MoP [P-6m2], osmium diffusing by the vacancy mechanism, substitutional on the Mo site, paired with V_Mo / r²SCAN (remark: this method missed its lab check; a structure wasn't relaxed in its final electronic state) / activation energy of diffusion at a fixed vacancy concentration: 3.72 eV
Ni2Si [Pnma], Mg migration by the vacancy mechanism, on Ni's site, paired with a vacancy of Ni, axes b < a < c / RPBE on r²SCAN geometries (remark: the same calculation in r2SCAN missed its lab check) / activation energy of diffusion at a fixed vacancy concentration: 1.15 eV
C2SiTi3 [P6_3/mmc], antimony diffusing by the vacancy mechanism, substitutional on the Si site, paired with V_Si / optB86b-vdW on r²SCAN geometries (remark: the same calculation in r2SCAN missed its lab check) / activation energy of diffusion at a fixed vacancy concentration: 0.67 eV
RuSi [Pm-3m], Be migration by the vacancy mechanism, on Si's site, paired with a vacancy of Si / PBEsol on r²SCAN geometries (remark: the same calculation in r2SCAN missed its lab check; may not be converged with the cell's size) / activation energy of diffusion at a fixed vacancy concentration: 2.37 eV
AlRu [Pm-3m], scandium diffusing by the vacancy mechanism, begun from Sc on an Ru site and an Ru vacancy, lowest pair configuration with Sc relocated to an Al site / RPBE on r²SCAN geometries (remark: the same calculation in r2SCAN missed its lab check; an upper bound) / activation energy of diffusion at a fixed vacancy concentration: 1.92 eV
ZrC [Fm-3m], Sb migration by the vacancy mechanism, on C's site, paired with a vacancy of C / PBEsol on r²SCAN geometries (remark: the same calculation in r2SCAN missed its lab check) / activation energy of diffusion at a fixed vacancy concentration: 3.17 eV
MoN [Pnma], scandium diffusing by the vacancy mechanism, substituting for Mo, with an Mo vacancy partner, cell setting b < c < a / PBEsol on r²SCAN geometries (remark: the same calculation in r2SCAN missed its lab check; the perfect host can distort, which makes this less sure; a structure wasn't relaxed in its final electronic state) / activation energy of diffusion at a fixed vacancy concentration: 2.85 eV
TiSi [Pnma], Ge migration by the vacancy mechanism, on Si's site, paired with a vacancy of Si, axes b < c < a / r²SCAN (remark: this method missed its lab check) / activation energy of diffusion at a fixed vacancy concentration: 2.96 eV
CoSi2 [Fm-3m], palladium diffusing by the vacancy mechanism, begun from Pd on an Si site and an Si vacancy, lowest pair configuration with Pd relocated to an Co site / RPBE on r²SCAN geometries (remark: the same calculation in r2SCAN missed its lab check; a structure wasn't relaxed in its final electronic state; an upper bound) / activation energy of diffusion at a fixed vacancy concentration: 0.82 eV
AlCTa2 [P6_3/mmc], zirconium diffusing by the vacancy mechanism, begun from Zr on an Al site and an Al vacancy, lowest pair configuration with Zr relocated to an Ta site / RPBE on r²SCAN geometries (remark: the same calculation in r2SCAN missed its lab check) / activation energy of diffusion at a fixed vacancy concentration: 1.06 eV
CNb [Fm-3m], scandium diffusing by the vacancy mechanism, substitutional on the Nb site, paired with V_Nb / PBEsol on r²SCAN geometries (remark: the same calculation in r2SCAN missed its lab check; the ideal crystal is unstable in this method) / activation energy of diffusion at a fixed vacancy concentration: 5.48 eV
NV [P-6m2], hafnium diffusing by the vacancy mechanism, on the V sublattice, in a pair with one V vacancy / optB86b-vdW on r²SCAN geometries (remark: the same calculation in r2SCAN missed its lab check; a structure wasn't relaxed in its final electronic state) / activation energy of diffusion at a fixed vacancy concentration: 1.98 eV
AlIr [Pm-3m], nickel diffusing by the vacancy mechanism, substitutional on the Ir site, paired with V_Ir / r²SCAN (remark: this method missed its lab check; the ideal crystal is unstable in this method; may not be converged with the cell's size; an upper bound) / activation energy of diffusion at a fixed vacancy concentration: 4.86 eV
ZrB2 [P6/mmm], Pd migration by the vacancy mechanism, on Zr's site, paired with a vacancy of Zr / r²SCAN (remark: this method missed its lab check; may not be converged with the cell's size) / activation energy of diffusion at a fixed vacancy concentration: 4.19 eV
AlRh [Pm-3m], tin diffusing by the vacancy mechanism, substitutional on the Al site, paired with V_Al / PBEsol on r²SCAN geometries (remark: the same calculation in r2SCAN missed its lab check) / activation energy of diffusion at a fixed vacancy concentration: 1.84 eV
NNb [P-6m2], silver diffusing by the vacancy mechanism, substitutional on the N site, paired with V_N / PBEsol on r²SCAN geometries (remark: the same calculation in r2SCAN missed its lab check; an upper bound) / activation energy of diffusion at a fixed vacancy concentration: 2.01 eV
NV2 [P-31m], zinc diffusing by the vacancy mechanism, on the V sublattice, in a pair with one V vacancy / PBEsol on r²SCAN geometries (remark: the same calculation in r2SCAN missed its lab check; a structure wasn't relaxed in its final electronic state) / activation energy of diffusion at a fixed vacancy concentration: 2.57 eV
CHf [Fm-3m], rhodium diffusing by the vacancy mechanism, substitutional on the C site, paired with V_C / RPBE on r²SCAN geometries (remark: the same calculation in r2SCAN missed its lab check) / activation energy of diffusion at a fixed vacancy concentration: 2.65 eV
Nb4N3 [I4/mmm], Re migration by the vacancy mechanism, on Nb's site, paired with a vacancy of Nb / r²SCAN (remark: this method missed its lab check) / activation energy of diffusion at a fixed vacancy concentration: 3.55 eV
CNTi2 [I4_1/amd], germanium diffusing by the vacancy mechanism, ordered alloy, substitutional on the Ti site, paired with a Ti vacancy / PBEsol on r²SCAN geometries (remark: the same calculation in r2SCAN missed its lab check) / activation energy of diffusion at a fixed vacancy concentration: 3.85 eV
ScAl [Pm-3m], K migration by the vacancy mechanism, on Sc's site, paired with a vacancy of Sc / RPBE on r²SCAN geometries (remark: the same calculation in r2SCAN missed its lab check; the whole cell distorts, so it may depend on the cell's size; may not be converged with the cell's size; an upper bound) / activation energy of diffusion at a fixed vacancy concentration: 1.50 eV
IrO2 [P42/mnm], Ga migration by the vacancy mechanism, on Ir's site, paired with a vacancy of Ir / optB86b-vdW on r²SCAN geometries (remark: the same calculation in r2SCAN missed its lab check) / activation energy of diffusion at a fixed vacancy concentration: 4.62 eV
NTa2 [P-31m], sodium diffusing by the vacancy mechanism, substitutional on the Ta site, paired with V_Ta / r²SCAN (remark: this method missed its lab check) / activation energy of diffusion at a fixed vacancy concentration: 3.79 eV
Al3Nb [I4/mmm], tin diffusing by the vacancy mechanism, substitutional on the Al site, paired with V_Al / r²SCAN (remark: this method missed its lab check) / activation energy of diffusion at a fixed vacancy concentration: 0.71 eV
B2Ti [P6/mmm], calcium diffusing by the vacancy mechanism, substitutional on the Ti site, paired with V_Ti / optB86b-vdW on r²SCAN geometries (remark: the same calculation in r2SCAN missed its lab check; may not be converged with the cell's size) / activation energy of diffusion at a fixed vacancy concentration: 5.99 eV
Al3Ni2 [P-3m1], silver diffusing by the vacancy mechanism, substitutional on the Al site, paired with V_Al / PBEsol on r²SCAN geometries (remark: the same calculation in r2SCAN missed its lab check; an upper bound) / activation energy of diffusion at a fixed vacancy concentration: 0.63 eV
Mo3Si [Pm-3n], calcium diffusing by the vacancy mechanism, substitutional on the Mo site, paired with V_Mo / RPBE on r²SCAN geometries (remark: the same calculation in r2SCAN missed its lab check) / activation energy of diffusion at a fixed vacancy concentration: 2.37 eV
CW [P-6m2], palladium diffusing by the vacancy mechanism, substitutional on the W site, paired with V_W / PBEsol on r²SCAN geometries (remark: the same calculation in r2SCAN missed its lab check) / activation energy of diffusion at a fixed vacancy concentration: 3.15 eV
NiSi2 [Fm-3m], Co migration by the vacancy mechanism, starting from Co on Si's site and a vacancy of Si, whose lowest pair has Co moved to Ni's site / optB86b-vdW on r²SCAN geometries (remark: the same calculation in r2SCAN missed its lab check; an upper bound) / activation energy of diffusion at a fixed vacancy concentration: 1.54 eV
W2C [P-31m], Pd migration by the vacancy mechanism, on W's site, paired with a vacancy of W / RPBE on r²SCAN geometries (remark: the same calculation in r2SCAN missed its lab check) / activation energy of diffusion at a fixed vacancy concentration: 2.74 eV
Ni3Si [Pm-3m], silver diffusing by the vacancy mechanism, substitutional on the Ni site, paired with V_Ni / PBEsol on r²SCAN geometries (remark: the same calculation in r2SCAN missed its lab check; an upper bound) / activation energy of diffusion at a fixed vacancy concentration: 0.92 eV
RuTi [Pm-3m], Ni migration by the vacancy mechanism, on Ru's site, paired with a vacancy of Ru / optB86b-vdW on r²SCAN geometries (remark: the same calculation in r2SCAN missed its lab check; an upper bound) / activation energy of diffusion at a fixed vacancy concentration: 3.77 eV